{"formula": "Na2YbGeO4", "sg": "I-42m", "xc": "HSE", "theoretical least direct gap [eV]": 1.19, "theoretical band gap with spin-orbit coupling [eV]": 0.69, "theoretical least direct gap with spin-orbit coupling [eV]": 0.95}
{"formula": "C16H12Cl4N2", "sg": "P2_1/c", "xc": "r2SCAN+rVV10", "theoretical least direct gap [eV]": 2.44}
{"formula": "CuCrO4", "sg": "C2/c", "xc": "HSE", "theoretical least direct gap [eV]": 2.86}
{"formula": "CsLi4NbO5", "sg": "P-1", "xc": "r²SCAN", "theoretical least direct gap [eV]": 4.21}
{"formula": "strontium bismuth oxide Sr5Bi3O", "sg": "I4/mcm", "xc": "HSE", "theoretical least direct gap [eV]": 0.13}
{"formula": "Rb2OSeCl4", "sg": "Cmcm", "xc": "HSE", "theoretical least direct gap [eV]": 4.15, "theoretical band gap with spin-orbit coupling [eV]": 3.95}
{"formula": "MgCd2Se3", "sg": "Imm2", "xc": "HSE", "theoretical least direct gap [eV]": 2.16, "theoretical band gap with spin-orbit coupling [eV]": 2.06}
{"formula": "potassium lithium fluoride KLiF2", "sg": "P4/nmm", "xc": "HSE", "theoretical least direct gap [eV]": 9.14, "theoretical band gap with spin-orbit coupling [eV]": 8.90}
{"formula": "(NH3)2·H2O", "sg": "P2_1/c", "xc": "HSE", "theoretical least direct gap [eV]": 6.29, "theoretical band gap with spin-orbit coupling [eV]": 6.29}
{"formula": "C26H20MnN10O4S2", "sg": "P-1", "xc": "HSE", "theoretical least direct gap [eV]": 2.13}
{"formula": "rubidium strontium magnesium chloride Rb3SrMg2Cl9", "sg": "P-3m1", "xc": "HSE", "theoretical least direct gap [eV]": 6.39, "theoretical band gap with spin-orbit coupling [eV]": 6.26}
{"formula": "Au2Al2SeS3", "sg": "C2", "xc": "HSE", "theoretical least direct gap [eV]": 3.15, "theoretical band gap with spin-orbit coupling [eV]": 2.57, "theoretical least direct gap with spin-orbit coupling [eV]": 3.02}
{"formula": "CdCr2Se3S", "sg": "Imm2", "xc": "HSE", "theoretical least direct gap [eV]": 1.70}
{"formula": "benitoite (BaTiSi3O9)", "xc": "GW (G0W0 from r2SCAN)", "theoretical least direct gap [eV]": 6.19, "quasiparticle weight at valence top": 0.77, "quasiparticle weight at conduction bottom": 0.74, "theoretical band gap with spin-orbit coupling [eV]": 6.16, "theoretical least direct gap with spin-orbit coupling [eV]": 6.19}
{"formula": "intermetallic KMnBi", "sg": "P4/nmm", "xc": "HSE", "theoretical least direct gap [eV]": 1.20}
{"formula": "Sr2HgO2I2", "sg": "C2/m", "xc": "HSE", "theoretical least direct gap [eV]": 4.32, "theoretical band gap with spin-orbit coupling [eV]": 3.71, "theoretical least direct gap with spin-orbit coupling [eV]": 4.05}